{"formula": "orthorhombic holmium chromite", "xc": "r²SCAN", "remark": "4f moments left out", "magnetization M [μB/atom]": 0.00}
{"formula": "CaPdGe2", "sg": "No. 63", "xc": "r²SCAN", "magnetization M [μB/atom]": 0.00}
{"formula": "Rb2AuI4", "sg": "No. 123", "xc": "r²SCAN", "magnetization M [μB/atom]": 0.00}
{"formula": "Ca5Si2Sb", "sg": "No. 140", "xc": "r²SCAN", "remark": "the magnetic order is undecided", "magnetization M [μB/atom]": 0.12}
{"formula": "Ba4Ag3Mn2O4Se4", "sg": "No. 72", "xc": "r²SCAN", "remark": "the magnetic order is undecided", "magnetization M [μB/atom]": 0.00}
{"formula": "LaP7", "sg": "No. 14", "xc": "HSE", "magnetization M [μB/atom]": 0.00}
{"formula": "Fe3Pt", "sg": "No. 194", "xc": "r²SCAN", "magnetization M [μB/atom]": 2.36, "experiment": "Fe3Pt (Cu3Au (L1_2) type, ordered, Pm-3m): saturation moment per atom 2.2 μB (extrapolated to 0 K, magnetization)"}
{"formula": "LaSc4Te6", "sg": "No. 63", "xc": "r²SCAN", "magnetization M [μB/atom]": 0.00}
{"formula": "ScHf2Sb", "sg": "P42/mmc", "xc": "r²SCAN", "remark": "the magnetic order is undecided", "magnetization M [μB/atom]": 0.04}
{"formula": "Ti3NbIn2N2", "sg": "No. 156", "xc": "GGA-PBEsol", "magnetization M [μB/atom]": 0.00}